With rev-vdW-DF2, we obtain for the reaction Mo((CH3)3CN)2Cl2* → Mo(CH3C(CH2)(CH3)N)((CH3)3CN)Cl2* + H* on Mo(110) precovered with 5.7 CH3 per nm² (1.75 nm² cell) (remark: this method missed its lab check on clean surfaces' barriers; a ligand has nearly left the adsorbed molecule) a reaction barrier measured from the adsorbed reactant of 0.88 eV. Calculations on the reaction HI* → H* + I* on Ru(0001) precovered with 1.9 chd per nm² (1.59 nm² cell, chd: 1,3-cyclohexadiene) with r2SCAN+rVV10//rev-vdW-DF2 (remark: the same calculation in rev-vdW-DF2 missed its lab check on clean surfaces' barriers; the saddle is mainly another motion than the bond's breaking) yield a reaction barrier measured from the adsorbed reactant of 0.12 eV and an activation barrier for the back reaction starting from separately adsorbed products of 2.53 eV. Calculations on the reaction Rh(EtCp)(CO)2* → Rh(EtCp)(CO)* + CO* on Rh(111) precovered with 10.2 H per nm² (1.57 nm² cell) with RPBE//rev-vdW-DF2 yield a reaction barrier measured from the adsorbed reactant of 0.08 eV, a transition-state energy referenced to the vapour-phase reactant of -1.01 eV and a ΔE_TS relative to the clean surface (gas-phase reference for both) of 0.24 eV. Calculations on Ir(hfac)(CO)2* → Ir(hfac)(CO)* + CO* on Ir(211) with 5.5 H atoms nm⁻² preadsorbed (1.82 nm² cell, hfac: hexafluoroacetylacetonate) with RPBE//rev-vdW-DF2 yield a reaction barrier measured from the adsorbed reactant of 0.02 eV, a transition-state energy referenced to the vapour-phase reactant of -0.18 eV and a ΔE_TS relative to the clean surface (gas-phase reference for both) of 1.46 eV. Calculations on the reaction Ru(dmbd)(CO)3* → Ru(dmbd)(CO)2* + CO* on Al-terminated RuAl(100) precovered with 14.9 Al per nm² (1.61 nm² cell, dmbd: 2,3-dimethylbutadiene) with rev-vdW-DF2 (remark: this method missed its lab check on clean surfaces' barriers; the surface itself rearranges; an adsorbed state may be short-lived; the saddle has no imaginary mode on a rigid slab; the layer is metastable; the saddle is mainly another motion than the bond's breaking) yield a reaction barrier measured from the adsorbed reactant of 0.79 eV.